DFT results

Q: What does DFT-r2SCAN give for GaAl4SbAs4 [Imm2]?
A: The volumetric mass density is 4.140 g/cm3, the average nearest-neighbor distance is 2.477 Å, the unit-cell parameter a is 4.081 Å, the b lattice parameter is 20.42 Å, the cell parameter along the c axis is 5.767 Å and the average distance from the Sb site to its 4 nearest neighbors is 2.620 Å.